Calculated properties

Task: estimate the one-shot HSE06 on r2SCAN+rVV10 orbitals and geometries result for a free-standing ZrO₂ slab (parent phase: polar orthorhombic Pca21, orientation: (011), cation layers: 8) (polar c axis, 1 × (3 O → 2 N) per 38 Å² cell on each surface) (remark: not checked against measurements).
Answer: E_rel of the parent crystal (reference: bulk monoclinic P21/c) 62.4 meV per cation

Q: What does PBEsol on r2SCAN+rVV10 geometries give for a freestanding HfO₂ membrane with (110) faces and 3 cation layers, derived from the cubic Fm-3m polymorph (both faces clean, not allowed to lower its symmetry) (remark: not checked against measurements)?
A: The E_rel of the parent crystal (reference: bulk monoclinic P21/c) is 203.4 meV per cation.

Q: What does PBEsol on r2SCAN+rVV10 geometries give for a free-standing Hf₀.₅Zr₀.₅O₂ slab (parent phase: polar orthorhombic Pca21, orientation: (111), cation layers: 5) (3 NH₃ adsorbed for every 45 Å² of each face, alternately stacked Hf and Zr planes, polar direction parallel to c) (remark: not checked against measurements)?
A: The E_rel of the parent crystal (reference: bulk monoclinic P21/c) is 55.2 meV per cation.